{"formula": "periodic (001) heterostructure of rutile-structured TiO2 and SnO2", "case": "1 and 1 cation planes in turn, stress-free, space group Cmm2", "xc": "r²SCAN+rVV10", "remark": "not checked against measurements", "average distance from Sn to its bonded neighbors [Å]": 2.051, "minimum Sn bond distance d_min [Å]": 2.040, "effective coordination number of Sn": 6, "greatest distance of any Sn atom from its ideal site [Å]": 0.00, "average distance from Ti to its bonded neighbors [Å]": 1.957, "minimum Ti bond distance d_min [Å]": 1.893}
{"formula": "rutile-type SnO2", "case": "space group P42/mnm, zero stress", "xc": "r²SCAN+rVV10", "remark": "not checked against measurements", "average distance from Sn to its bonded neighbors [Å]": 2.061, "minimum Sn bond distance d_min [Å]": 2.053, "effective coordination number of Sn": 6, "greatest distance of any Sn atom from its ideal site [Å]": 0.00, "greatest distance of any O atom from its ideal site [Å]": 0.01}
{"formula": "anatase cell of 8 TiO2 units with 4 of its titanium atoms replaced by tin", "case": "SG P2221, 1 SQS cell, unstressed", "xc": "r²SCAN+rVV10", "remark": "not checked against measurements", "average distance from Sn to its bonded neighbors [Å]": 2.042, "minimum Sn bond distance d_min [Å]": 1.996, "effective coordination number of Sn": 5.9, "greatest distance of any Sn atom from its ideal site [Å]": 0.07, "average distance from Ti to its bonded neighbors [Å]": 1.963, "minimum Ti bond distance d_min [Å]": 1.933}